Calculated properties

Calculations on NiPd2WGe2 (P-4m2) (under an applied pressure of 6 GPa) with SevenNet-l3i5 (machine-learned potential) yield an average volume per atom of 14.5 Å³ per atom.